DFT results

Gd4NiO4Se4 (space group C2/m); r²SCAN; convex hull distance ΔE_hull 96 meV atom⁻¹; atomisation energy per atom 5.79 eV/atom; mass density 7.28 g/cm^3
NbWZn4 (space group F-43m); r²SCAN; N(E_F) with SOC 0.39 per eV per atom; atomization energy per atom with SOC 3.39 eV/atom
NiV(BO₃)₂ (space group No. 2); r2SCAN+U; C11 409 GPa; C12 142 GPa; C13 105 GPa; C22 382 GPa; C23 102 GPa; C33 240 GPa
VCrP (space group No. 189); r²SCAN; average Bader charge of V 1.07 e; average Bader charge of Cr 0.45 e; average Bader charge of P -1.52 e
CaZnSb2 (space group Pnma); r2SCAN+rVV10; formation enthalpy -0.62 eV/atom
Pt₇Ag₃ (space group No. 38); r²SCAN; interband ε_2 at 0.5 eV 140; interband ε_2 at 0.75 eV 91; interband ε_2 at 1 eV 68; interband ε_2 at 1.25 eV 48; interband ε_2 at 1.5 eV 36; interband ε_2 at 2 eV 22
TiCoRuSn (space group No. 216); r²SCAN; largest magnetic moment from the spin density integrated over an atomic sphere 1.44 Bohr magnetons
K₂Na₂IrO₄ (space group No. 14); HSE06; calculated E_g (direct) 2.56 eV